First-principles data

[RPBE] magnesioferrite (MgFe2O4), (100) surface: O adsorption energy (RPBE) = 1.91 eV, Cl adsorption energy (RPBE) = -0.31 eV, RPBE adsorption energy of O relative to that of Cl = 2.22 eV
[RPBE] WSi (001) (P4/nmm): O adsorption energy (RPBE) = -0.107 eV
[RPBE] Nb2N3 (100) (Pnma): O adsorption energy (RPBE) = 0.887 eV
[RPBE] Sr2Cu3O5 (001) (Cmmm): O adsorption energy (RPBE) = 1.84 eV
[RPBE] Ca2Al3Si (0001) (R-3m): O adsorption energy (RPBE) = -1.536 eV
[RPBE] Pd6Ag5Sb (123) (Immm): O adsorption energy (RPBE) = 1.82 eV
[RPBE] Sr2Pt5Cu5 (001) (Pmmm): O adsorption energy (RPBE) = 0.12 eV, DFT-RPBE CO adsorption energy = -1.31 eV, ΔE(*O) − ΔE(*CO) (GGA-RPBE) = 1.43 eV
[RPBE] RhAuSn2 (10-10) (P-3m1): O adsorption energy (RPBE) = 1.24 eV, DFT-RPBE CO adsorption energy = -0.72 eV, ΔE(*O) − ΔE(*CO) (GGA-RPBE) = 1.97 eV
[RPBE] Ta2AlC MAX phase (P63/mmc) (remark: −1.94 eV on another face): O adsorption energy (RPBE) = -2.281 eV
[RPBE] CrB-type ThCo (010): O adsorption energy (RPBE) = -1.86 eV, C adsorption energy (RPBE) = 2.41 eV, RPBE adsorption energy of C relative to that of O = 4.274 eV
[RPBE] Fe4Pd5 (301) (I4/mmm): O adsorption energy (RPBE) = -0.525 eV
[RPBE] BaIrIn2 (010) (Cmcm): O adsorption energy (RPBE) = -0.77 eV, N adsorption energy (RPBE) = 0.64 eV, RPBE adsorption energy of N relative to that of O = 1.409 eV
[RPBE] Mn3Si (P63/mmc), (10-10) surface: O adsorption energy (RPBE) = -0.93 eV, N adsorption energy (RPBE) = -1.08 eV, RPBE adsorption energy of N relative to that of O = -0.143 eV
[RPBE] YNi5 (0001) (P6/mmm), slab: large: O adsorption energy (RPBE) = -0.722 eV
[RPBE] Ta5Mo4Co (110) (P4/mmm), slab: large: O adsorption energy (RPBE) = -2.05 eV
[RPBE] AlIr2O6 (10-10) (P321): O adsorption energy (RPBE) = 1.94 eV, Cl adsorption energy (RPBE) = 0.00 eV, RPBE adsorption energy of O relative to that of Cl = 1.94 eV